compound & system & functional & remark & result \\
\hline
SiMe3(OEt) adsorbed on bare Ru(0001) & adsorbed as the whole molecule, 0.99 per square nanometre & r2SCAN+rVV10 & at best metastable, as a reacted form is lower in r2SCAN+rVV10 & q_ads (Bader, net) -0.03 e; adsorption-induced work function change -1.50 eV \\
C₂H₄ on Al/Sc-terminated Al₃Sc(111) with 13.8 preadsorbed N atoms/nm² & 1.16 nm² surface supercell & rev-vdW-DF2 & the surface itself rearranges; the layer rearranges into a lower form than its reference; the layer is metastable & total net Bader charge summed over the adsorbate atoms -1.37 e; work function change upon adsorption, ΔΦ -0.19 eV; maximum harmonic vibrational wavenumber of the adsorbate 2977 cm^-1 \\
Mo(N(CH3)2)2(NH2) adsorbed on Mo/N-terminated β-Mo2N(001) & - & rev-vdW-DF2 & - & total net Bader charge summed over the adsorbate atoms -0.32 e; work function change upon adsorption at one adsorbate per 1.08 nm² -0.94 eV; maximum harmonic vibrational wavenumber of the adsorbate 3423 cm^-1 \\
atomic H adsorbed on AlN(0001), with three F for every four top Al atoms & surface concentration 1.00E14 cm-2 & r2SCAN+rVV10 & the slab has an unscreened polarization field; a bond of the surface opens & q_ads (Bader, net) 0.38 e; ΔE_vac on adsorption -0.09 eV; modulus of the adsorbate's Hirshfeld-projected spin magnetic moment 0.02 μB \\
MoOCl₄ on the Si(100)-(2×1):Cl surface, one Cl on every dimer atom & adsorbed as the whole molecule, 0.85 per square nanometre & r2SCAN+rVV10 & the gap nearly closes, so it's sensitive to the cell and method & q_ads (Bader, net) -0.01 e; ΔE_vac on adsorption 0.23 eV \\
Ir(CH₂CHCH₂)(CO)₂ adsorbed on the Ir (111) facet & - & rev-vdW-DF2 & - & total net Bader charge summed over the adsorbate atoms -0.06 e; work function change upon adsorption at one adsorbate per 1.03 nm² -0.78 eV; maximum harmonic vibrational wavenumber of the adsorbate 3108 cm^-1 \\
W(CH₃)Cl₄ adsorbed on the W (110) facet & - & rev-vdW-DF2 & - & total net Bader charge summed over the adsorbate atoms -1.35 e; work function change upon adsorption at one adsorbate per 1.14 nm² -0.01 eV; maximum harmonic vibrational wavenumber of the adsorbate 3021 cm^-1 \\
P2 adsorbed on the Mo (110) facet & - & rev-vdW-DF2 & some starts fell apart, so it may be short-lived & total net Bader charge summed over the adsorbate atoms -0.95 e; work function change upon adsorption at one adsorbate per 1.12 nm² 0.16 eV; maximum harmonic vibrational wavenumber of the adsorbate 345 cm^-1 \\
CH₄ on an amorphous Al₂O₃ film surface with [OH] = 7.2 nm⁻² & adsorbed as the whole molecule, 0.90 per square nanometre & r2SCAN+rVV10 & one small patch, and a learned potential made the glass; the surface is metastable, as it has a lower form & q_ads (Bader, net) 0.00 e; ΔE_vac on adsorption 0.01 eV \\
H adatom on the Rh(111) surface with an initial CHC areal density of 4.0 nm⁻² & 1.01 nm² surface supercell & rev-vdW-DF2 & the surface itself rearranges & total net Bader charge summed over the adsorbate atoms -0.14 e; work function change upon adsorption, ΔΦ 0.02 eV; maximum harmonic vibrational wavenumber of the adsorbate 1158 cm^-1 \\
CH3NCH2 adsorbed on Si-terminated tetragonal MoSi2(112) precovered with 1.6 N(CH3)2 per nm² & 1.24 nm² cell & rev-vdW-DF2 & - & total net Bader charge summed over the adsorbate atoms -1.32 e; work function change upon adsorption, ΔΦ -0.21 eV; maximum harmonic vibrational wavenumber of the adsorbate 2982 cm^-1 \\
Al(CH3CH(CH3)O)I adsorbed on Al-terminated γ-TiAl(110) & - & rev-vdW-DF2 & - & total net Bader charge summed over the adsorbate atoms -0.74 e; work function change upon adsorption at one adsorbate per 1.37 nm² -0.16 eV; maximum harmonic vibrational wavenumber of the adsorbate 3018 cm^-1 \\
PO on Al-terminated Al₃Ti(110) & - & rev-vdW-DF2 & - & total net Bader charge summed over the adsorbate atoms -2.00 e; work function change upon adsorption at one adsorbate per 1.4 nm² 0.00 eV; maximum harmonic vibrational wavenumber of the adsorbate 609 cm^-1 \\
CH₂C(C)CH on the Ru/Si-terminated CsCl-type RuSi(110) surface & - & rev-vdW-DF2 & - & total net Bader charge summed over the adsorbate atoms -1.87 e; work function change upon adsorption at one adsorbate per 0.97 nm² -0.47 eV; maximum harmonic vibrational wavenumber of the adsorbate 3126 cm^-1 \\
SiIN(C(CH₃)(NCH(CH₃)₂))(CH(CH₃)₂)* on Ni/Si-terminated NiSi(111) & - & rev-vdW-DF2 & the surface itself rearranges & total net Bader charge summed over the adsorbate atoms -1.53 e; work function change upon adsorption at one adsorbate per 1.54 nm² -0.78 eV; maximum harmonic vibrational wavenumber of the adsorbate 3089 cm^-1 \\
ZrCp(NMe2)3 adsorbed on TiN(111), with a full layer of O in the places of the next N & coverage 0.68 per nm², intact & r2SCAN+rVV10 & an idealized termination; a bond of the surface opens & q_ads (Bader, net) 0.31 e; adsorption-induced work function change -2.20 eV \\
HfF₄ molecule adsorbed on an amorphous Si₂N₂O surface bearing 1.7 NH₂, 3.4 OH and 3.4 NH per square nanometer & adsorbed as the whole molecule, 0.85 per square nanometre & r2SCAN+rVV10 & one small patch, and a learned potential made the glass; the surface is metastable, as it has a lower form & q_ads (Bader, net) -0.16 e; ΔE_vac on adsorption 1.29 eV \\
SiMe3(NHSiMe3) adsorbed on hydroxylated anatase TiO2(001), with 4.7 terminal OH per nm² & coverage 0.78 per nm², intact & r2SCAN+rVV10 & the real surface's reconstruction is left out & q_ads (Bader, net) 0.11 e; ΔE_vac on adsorption -0.50 eV \\
TaCl₅/a-SiO₂ (dried surface, strained exposed Si, 1.4 free OH nm⁻²) & adsorbed as the whole molecule, 0.69 per square nanometre & r2SCAN+rVV10 & one small patch, and a learned potential made the glass; the surface is metastable, as it has a lower form; at best metastable, as a reacted form is lower in r2SCAN+rVV10; a bond of the surface opens & q_ads (Bader, net) -0.20 e; ΔE_vac on adsorption 1.57 eV \\
NiCp2 adsorbed on hydroxylated monoclinic HfO2(-111), with 2.3 terminal OH and 2.3 bridging OH per nm² & coverage 0.76 per nm², intact & r2SCAN+rVV10 & - & q_ads (Bader, net) 0.07 e; ΔE_vac on adsorption -0.47 eV; modulus of the adsorbate's Hirshfeld-projected spin magnetic moment 1.95 μB \\
SiHBr₂ on Si-terminated NbSi₂(10-12) & - & rev-vdW-DF2 & some starts fell apart, so it may be short-lived & total net Bader charge summed over the adsorbate atoms -0.55 e; work function change upon adsorption at one adsorbate per 1.53 nm² 0.18 eV; maximum harmonic vibrational wavenumber of the adsorbate 1442 cm^-1 \\
CH₃CO adsorbed on the Co (0001) facet & - & rev-vdW-DF2 & - & total net Bader charge summed over the adsorbate atoms -0.57 e; work function change upon adsorption at one adsorbate per 0.85 nm² -0.50 eV; maximum harmonic vibrational wavenumber of the adsorbate 3028 cm^-1 \\
atomic N adsorbed on Al-terminated θ-CuAl2(001) & - & rev-vdW-DF2 & - & total net Bader charge summed over the adsorbate atoms -2.30 e; work function change upon adsorption at one adsorbate per 1.46 nm² 0.11 eV; maximum harmonic vibrational wavenumber of the adsorbate 601 cm^-1 \\
BO adsorbed on Al-terminated RuAl(100) & - & rev-vdW-DF2 & - & total net Bader charge summed over the adsorbate atoms -0.93 e; work function change upon adsorption at one adsorbate per 1.07 nm² 0.33 eV; maximum harmonic vibrational wavenumber of the adsorbate 1443 cm^-1 \\